{"formula": "Pt(PF₃)⁻ + PF₃ channel of dissociative attachment to Pt(PF₃)₂ in the gas phase", "xc": "B2GP-PLYP-D3(BJ)//ωB97X-D3(BJ)", "remark": "not checked against measurements", "thermodynamic threshold (T = 0 K) [eV]": 0.64}
{"formula": "the aqueous equilibrium [TeOF2(OH)3]⁻ ⇌ [TeO2F2(OH)2]²⁻ + H⁺", "xc": "ωB97M-V/C-PCM//B3LYP-D4 with no outer waters and a literature proton hydration energy", "remark": "the same calculation in ωB97M-V/SMD missed its lab check", "−log₁₀ Ka (T = 25 °C)": 14.1}